Simulation summary

RPBE on rescaled r2SCAN geometries predicts that one additional B atom incorporated in an amorphous Ta4N5 matrix (in one cell, at the highest saddle of the easiest endless path, with nearby atoms N 1.44, N 1.55, Ta 2.41, Ta 2.47, Ta 2.71 Å away, without zero-point energy) (remark: not checked against measurements; for H in metallic glasses such barriers are mostly above the measured ones; a learned potential made the glass) has an E_perm per atom vs. α-rhombohedral B of 2.09 eV.
RPBE on rescaled r2SCAN geometries gives an extra N atom in amorphous W2C (in one cell, at the highest saddle of the easiest endless path, with nearby atoms W 2.04, W 2.05, W 2.07, W 2.32, W 2.37, W 2.56 Å away, without zero-point energy) (remark: not checked against measurements; for H in metallic glasses such barriers are mostly above the measured ones; a learned potential made the glass) an activation energy for permeation per atom relative to N2 gas of 1.99 eV.
DFT-r2SCAN gives one additional S atom incorporated in an amorphous Ti37Al27C36 matrix (in one cell, at the highest saddle of the easiest endless path, with nearby atoms Al 2.23, Al 2.33, Al 2.36, Ti 2.39, Ti 2.66 Å away, without zero-point energy) (remark: not checked against measurements; for H in metallic glasses such barriers are mostly above the measured ones; a learned potential made the glass) a per-atom permeation barrier with respect to gaseous triplet S2 of 0.04 eV.
RPBE on rescaled r2SCAN geometries gives one additional Cl atom incorporated in an amorphous Al60Ti40 matrix (single cell, highest saddle of the easiest percolating path, neighbours Al 2.24, Ti 2.35, Ti 2.42 Å, no ZPE) (remark: not checked against measurements; for H in metallic glasses such barriers are mostly above the measured ones; a learned potential made the glass) an activation energy for permeation per atom relative to Cl2 gas of 1.64 eV.
RPBE on rescaled r2SCAN geometries gives one additional O atom incorporated in an amorphous ZrB2 matrix (single periodic cell, highest barrier point of the easiest cell-spanning diffusion path, surrounded by B at 1.49 Å and three Zr at 2.08, 2.11, 2.15 Å, static energies without ZPE) (remark: not checked against measurements; for H in metallic glasses such barriers are mostly above the measured ones; a learned potential made the glass) a per-atom permeation barrier with respect to gaseous triplet O2 of -0.68 eV.
PBEsol on rescaled r2SCAN geometries gives one additional Cl atom incorporated in an amorphous TiN matrix (in one cell, at the highest saddle of the easiest endless path, with nearby atoms Ti 2.23, Ti 2.39, Ti 2.46, Ti 2.54, N 2.55, Ti 2.66, Ti 2.76 Å away, without zero-point energy) (remark: not checked against measurements; one hop may have a higher saddle; the chain of hops may not join up in DFT; for H in metallic glasses such barriers are mostly above the measured ones; a learned potential made the glass) an activation energy for permeation per atom relative to Cl2 gas of 2.46 eV.
PBEsol on rescaled r2SCAN geometries predicts that one additional Br atom incorporated in an amorphous Ta2N matrix (in one cell, at the highest saddle of the easiest endless path, with nearby atoms Ta 2.47, Ta 2.51, Ta 2.52, Ta 2.56, Ta 2.58, Ta 2.76 Å away, without zero-point energy) (remark: not checked against measurements; for H in metallic glasses such barriers are mostly above the measured ones; a learned potential made the glass) has an activation energy for permeation per atom relative to Br2 gas of 4.03 eV.
PBEsol on rescaled r2SCAN geometries gives one additional B atom incorporated in an amorphous WSi2 matrix (averaged over cells, excluding ZPE) (remark: not checked against measurements; for H in metallic glasses such barriers are mostly above the measured ones; a learned potential made the glass) an E_perm per atom vs. α-rhombohedral B of 1.76 eV.